Simulation summary

compound & symmetry & theory & result & expt. \\
\hline
monoclinic dipotassium tetrabromozincate & #4 & r2SCAN & optical permittivity ε$_{opt}$ 2.81 & - \\
cubic radium magnesium fluoride Ra$_2$MgF$_6$ & #225 & r2SCAN & optical permittivity ε$_{opt}$ 2.44; lowest zone-centre optical mode frequency 56 cm-1; highest optical phonon frequency for q → 0 including the nonanalytic term 539 cm-1 & - \\
rhombohedral sodium calcium antimonide Na$_4$CaSb$_2$ & #166 & r2SCAN & optical permittivity ε$_{opt}$ 7.76 & - \\
orthorhombic Ge$_3$SiAs$_4$Se$_4$ & #34 & r2SCAN & optical permittivity ε$_{opt}$ 8.45 & - \\
triclinic TaWO$_5$(ClO$_2$) & #2 & r2SCAN & optical permittivity ε$_{opt}$ 4.48 & - \\
monoclinic NaCaTi$_2$SiO$_6$(PO$_4$) & #5 & r2SCAN & optical permittivity ε$_{opt}$ 3.98; lowest zone-centre optical mode frequency 43 cm-1; highest optical phonon frequency for q → 0 including the nonanalytic term 1107 cm-1; average polar-mode frequency ⟨ω⟩ 44 cm-1 & - \\
rhombohedral silver bismuth sulphide & #166 & r2SCAN & optical permittivity ε$_{opt}$ 15.01 & - \\
cubic caesium hexafluorogermanate & #225 & r2SCAN & optical permittivity ε$_{opt}$ 2.02; lowest zone-centre optical mode frequency 64 cm-1; highest optical phonon frequency for q → 0 including the nonanalytic term 618 cm-1 & - \\
monoclinic BeGe$_2$F$_6$ & #5 & r2SCAN & optical permittivity ε$_{opt}$ 2.54 & - \\
tetragonal Rb$_2$GeCl$_2$F$_4$ & #139 & r2SCAN & optical permittivity ε$_{opt}$ 2.28; lowest zone-centre optical mode frequency -40 cm-1; highest optical phonon frequency for q → 0 including the nonanalytic term 617 cm-1 & - \\
MgF2 & C2/m & r2SCAN & optical permittivity ε$_{opt}$ 1.77 & MgF2 (rutile, P42/mnm): electronic permittivity = 1.9 \\
rhombohedral Bi$_2$SeS$_2$ & #166 & r2SCAN & optical permittivity ε$_{opt}$ 12.95 & - \\
orthorhombic lanthanum tungsten oxide La$_2$WO$_6$ & #19 & r2SCAN & optical permittivity ε$_{opt}$ 4.41; lowest zone-centre optical mode frequency 55 cm-1; highest optical phonon frequency for q → 0 including the nonanalytic term 819 cm-1; average polar-mode frequency ⟨ω⟩ 162 cm-1 & - \\
TlLu(SO4)2 & C2/m & r2SCAN & optical permittivity ε$_{opt}$ 2.70 & - \\
tetragonal barium dichloride & #129 & r2SCAN & optical permittivity ε$_{opt}$ 3.01; lowest zone-centre optical mode frequency 51 cm-1; highest optical phonon frequency for q → 0 including the nonanalytic term 236 cm-1; average polar-mode frequency ⟨ω⟩ 56 cm-1 & - \\
hexagonal tungstic oxide & #176 & r2SCAN & optical permittivity ε$_{opt}$ 3.43; lowest zone-centre optical mode frequency 37 cm-1; highest optical phonon frequency for q → 0 including the nonanalytic term 1057 cm-1 & WO3 (P21/c): electronic permittivity = 5 (300 K) \\
monoclinic Cs$_2$GeSe$_4$ & #12 & r2SCAN & optical permittivity ε$_{opt}$ 4.26 & - \\
hexagonal cadmium(II) telluride & #181 & r2SCAN & optical permittivity ε$_{opt}$ 9.92 & CdTe (phase not stated): electronic permittivity = 7.21 (refractive index extrapolated to long wavelength, prism minimum deviation) \\
GeCl2 & P-3 & r2SCAN & optical permittivity ε$_{opt}$ 4.16 & - \\
neighborite (sodium magnesium trifluoride) & - & r2SCAN & optical permittivity ε$_{opt}$ 1.91 & - \\
monoclinic cadmium selenocyanate & #14 & r2SCAN & optical permittivity ε$_{opt}$ 3.85; lowest zone-centre optical mode frequency 26 cm-1; highest optical phonon frequency for q → 0 including the nonanalytic term 2194 cm-1 & - \\
rhombohedral RbPb$_3$O$_3$F$_3$ & #146 & r2SCAN & optical permittivity ε$_{opt}$ 4.85 & - \\
monoclinic vanadium molybdenum oxide V$_2$Mo$_2$O$_{11}$ & #5 & r2SCAN & optical permittivity ε$_{opt}$ 5.54 & - \\
monoclinic TlSbP$_2$Se$_6$ & #4 & r2SCAN & optical permittivity ε$_{opt}$ 8.59 & - \\
cubic In$_2$SiF$_6$ & #225 & HSE06 & optical permittivity ε$_{opt}$ 2.59; lowest zone-centre optical mode frequency 23 cm-1; highest optical phonon frequency for q → 0 including the nonanalytic term 766 cm-1 & - \\
cubic magnesium silicofluoride & #225 & r2SCAN & optical permittivity ε$_{opt}$ 1.81; lowest zone-centre optical mode frequency -57 cm-1; highest optical phonon frequency for q → 0 including the nonanalytic term 867 cm-1 & - \\
monoclinic K$_2$P$_2$O$_5$F$_2$ & #15 & r2SCAN & optical permittivity ε$_{opt}$ 2.15 & - \\
monoclinic neodymium titanium oxide Nd$_2$Ti$_3$O$_9$ & #12 & PBEsol & optical permittivity ε$_{opt}$ 6.09; lowest zone-centre optical mode frequency 55 cm-1; highest optical phonon frequency for q → 0 including the nonanalytic term 1012 cm-1; average polar-mode frequency ⟨ω⟩ 155 cm-1 & - \\
hexagonal K$_3$Ba$_3$AsP$_2$ & #189 & r2SCAN & optical permittivity ε$_{opt}$ 7.08; lowest zone-centre optical mode frequency 46 cm-1; highest optical phonon frequency for q → 0 including the nonanalytic term 223 cm-1; average polar-mode frequency ⟨ω⟩ 51 cm-1 & - \\
Rb4K6Tl5Cl15 & Immm & r2SCAN & optical permittivity ε$_{opt}$ 2.84 & - \\
orthorhombic potassium zinc scandium selenide KZnScSe$_3$ & #63 & r2SCAN & optical permittivity ε$_{opt}$ 5.82 & - \\
orthorhombic potassium sulfocyanate & #31 & r2SCAN & optical permittivity ε$_{opt}$ 2.39; lowest zone-centre optical mode frequency 26 cm-1; highest optical phonon frequency for q → 0 including the nonanalytic term 2112 cm-1; average polar-mode frequency ⟨ω⟩ 107 cm-1 & - \\